Simulation summary

r2SCAN meta-GGA gives AlB2N3 in P6_3mc, hexagonal (-1.5% isotropic strain within the (0001) plane) an a-axis length of 2.707 Å, a c-axis length of 13.64 Å, a density of 3.477 g cm⁻³, an avg. NN distance r_NN of 1.593 Å, a shortest B nearest-neighbour distance of 1.522 Å and a largest B–ligand distance in the first coordination shell of 1.654 Å.